Simulation summary

RPBE gives NaLiZnO₂ (space group I4mm) (at 7.5 GPa) a V/N of 12.1 Å^3/atom.
Stillinger-Weber (force field) predicts that ordered ZnS₀.₆Se₀.₄ (space group R3m) has a V/N of 21.0 Å^3/atom.